Computed values

Task: estimate the r2SCAN+rVV10 result for the (110) surface of NaTl2AlF6 (Fm-3m) (8.8 Å film).
Answer: ionization potential 7.04 eV

Q: What does SOGGA give for a 2D form of Ge<sub>6</sub>SnSe<sub>8</sub> (R-3) (1-layer)?
A: The ionization potential is 5.36 eV.

Q: What does MS2 give for a (0001)-oriented t-tellurium surface (11.9 Å slab)?
A: The ionization potential is 5.26 eV.
In the lab, Te (P3121) shows an ionisation energy of 4.9 eV (photoemission threshold).

Task: estimate the DFT-LDA result for a (11-20)-oriented Li<sub>6</sub>NCl<sub>3</sub> surface (P-3m1) (3.6 Å slab).
Answer: ionization potential 3.53 eV